DFT results

Crystal	Symmetry	Case	Functional	Remark	Result
Nb3W	R-3m	neutral W vacancy, 32-atom cell	HSE	-	DOS within ~0.4 eV of E_F 0.921 states/eV per atom
HfTa3C4	I4/mmm	neutral C vacancy (next to 1 Hf and 5 Ta), 32-atom cell	GGA-PBEsol	-	DOS within ~0.4 eV of E_F 0.310 states/eV per atom
SnSi3CGe3	Pmm2	-	r²SCAN	-	DOS within ~0.4 eV of E_F 0.119 states/eV per atom
Zr3PdNi3As4	Pm	neutral Pd-on-Ni antisite (11-fold site), 33-atom cell	TM	-	DOS within ~0.4 eV of E_F 0.377 states/eV per atom
tetragonal Ca2PdIn intermetallic	P4/mmm	-	GGA-PBEsol	-	DOS within ~0.4 eV of E_F 0.533 states/eV per atom
hexagonal Y2Ni3Cu intermetallic	P63/mmc	neutral yttrium-site vacancy (V_Y), 36-atom supercell	GGA-PBEsol	-	DOS within ~0.4 eV of E_F 0.626 states/eV per atom
monoclinic Ag4Al7 intermetallic	C2/m	-	r²SCAN	-	DOS within ~0.4 eV of E_F 0.297 states/eV per atom
orthorhombic Sc4AsBi3	Cmmm	-	HSE12s	-	DOS within ~0.4 eV of E_F 0.140 states/eV per atom
tetragonal Ca2Pt3AlGe4 (calcium platinum aluminum germanide)	P-4m2	-	r2SCAN-L	-	DOS within ~0.4 eV of E_F 0.409 states/eV per atom
tetragonal SrMnP (strontium manganese phosphide)	P4/nmm	-	HSE	doubtful: it relaxed to a cell whose proportions differ from the given one's by over 8%	DOS within ~0.4 eV of E_F 0.257 states/eV per atom; spin polarization P close to the Fermi level -42.90 %; maximum atom-resolved spin moment 4.261 Bohr magnetons
monoclinic Y4PtSe2S	P2/m	neutral platinum-site vacancy (V_Pt), 32-atom supercell	r2SCAN+SOC	-	DOS within ~0.4 eV of E_F 0.525 states/eV per atom
V4TiNbGa4	P4/m	-	GGA-PBEsol	-	DOS within ~0.4 eV of E_F 0.719 states/eV per atom; ω_max(Γ) of the simulation cell 349.4 cm^-1; alloy formation enthalpy from the P4/mbm parent compounds V2NbGa2 and V2TiGa2 -2.589 meV per atom